## rutile TiO$_{2}$ [No. 136], -1.5% uniaxial strain parallel to [001]
GFN1-xTB (tight binding) results
energy relative to the unstrained cell: 1.734 meV/atom
uniaxial stress, positive in tension: -4.072 GPa